Simulation summary

- F-Si(110) surface with each top Si atom singly terminated, etch step (*Si)(*SiF)2SiF + H2O(g) + H2O(g) → (*Si)(*SiF)2Si(OH) + HF(g) + H2O(g) (H2O replacing F, with a second H2O as the proton's relay), in-plane cell area of 1.25 nm²: HSE06-D3(BJ)//r2SCAN+rVV10 (remark: its k-points omit Γ, so the gap may be too wide) theoretical initial thin-slab band gap including surface states 2.43 eV, HOMO level of the slab before the etch step (E$_{vac}$ = 0) -7.36 eV, vacuum-aligned LUMO level of the starting slab -4.93 eV, theoretical energy gap E$_{g}$ of the thin slab with its surface states at the transition state 2.39 eV, theoretical thin-slab band gap including surface states after the reaction step and removal of any gaseous product 2.43 eV, E$_{HOMO}$ − E$_{vac}$ of the slab (after the step, any gaseous product desorbed) -7.26 eV
- β-phase Si$_{3}$N$_{4}$ (0001) surface functionalized with OH at 6.0 groups/nm² and NH at 6.0 groups/nm², etch step (*N)2(*NH)Si(OH) + HF(g) → (*N)2(*NH)SiF + H2O(g) (HF replacing OH, with a neighbouring group of the surface as the proton's relay), in-plane cell area of 1.50 nm²: HSE06-D3(BJ)//r2SCAN+rVV10 (remark: one edge is a state of the slab's back; the saddle covers only a later part of the step; the surface is metastable, as it has a lower form) theoretical energy gap E$_{g}$ of the thin slab with its surface states at the transition state 5.03 eV
- α-cristobalite SiO2(101) with 4.9 F per nm², etch step (*O)3SiF + ClF3(g) → (*O)2SiF2 + *OClF2 (ClF3 breaking the Si-O back bond), 1.63 nm² cell: HSE06-D3(BJ)//r2SCAN+rVV10 theoretical initial thin-slab band gap including surface states 8.23 eV, HOMO level of the slab before the etch step (E$_{vac}$ = 0) -10.3 eV, vacuum-aligned LUMO level of the starting slab -2.07 eV, theoretical energy gap E$_{g}$ of the thin slab with its surface states at the transition state 4.40 eV